Simulation summary

Formula & Symmetry & Method & net spin moment [μB per atom] \\
\hline
Au1 O3 Se1 & P-1, #2 & HSE06+D3 & 0.00 \\
Ir5 Ti6 V1 & Cmmm, #65 & DFT-r2SCAN & 0.00 \\
Te5 Zr1 & Cmcm, #63 & rev-vdW-DF2 & 0.00 \\
Na8 Sn3 & R-3m, #166 & DFT-r2SCAN & 0.00 \\
Al1 In1 Li2 Te4 & I-4, #82 & HSE06+D3 & 0.00 \\
Ag2 Ba3 & I4/mmm, #139 & r²SCAN+rVV10 & 0.00 \\
C2 Ga1 Hf4 & P63/mmc, #194 & DFT-r2SCAN & 0.00 \\
Hf1 N2 Ti1 & R-3m, #166 & DFT-r2SCAN & 0.00 \\